First-principles data

RPBE ΔSCF on r²SCAN+rVV10 geometries gives a surface W atom (bonded to 10 W, and to Hf of the adsorbate; 0.2 Å below the adsorbate-free surface's top heavy atom) beside intact adsorbed HfBr4 on clean W(110) (adsorbed at an areal density of 0.88/nm²) (remark: its lab check passed, but had no case like this; at best metastable, as a reacted form is lower) a W 4f7/2 core-level binding energy (CLBE, Fermi-level reference, aligned to one measured peak) of 30.60 eV and a W 4f7/2 BE shift from the substrate signal of -0.79 eV.